DFT results

## ferroelectric lithium niobate [R3c], interstitial nickel atom (Ni(i))
DD-RSH-CAM results
remark: a lower state may be missing; less sure for a partly filled d or f shell; this method missed its lab check
transition level ε(+2/+1) measured from the VBM: 5.03 eV
transition level ε(+2/+1) measured down from the CBM: 1.26 eV

## interstitial O2 in a-InGaZnO4, adjacent to a void, where the charge 0 state is a triplet O2 molecule with no metal bound to either O, Fermi energy at the conduction band edge, relative to gaseous O2
r2SCAN meta-GGA results
remark: a learned potential made the glass; not checked against measurements, and a related check on crystals missed; without dispersion; one site in one model; includes a lasting rearrangement of the glass
defect formation energy E^f[X^q] for q = -1: -0.35 eV
defect formation energy E^f[X^q] for q = -2: -0.63 eV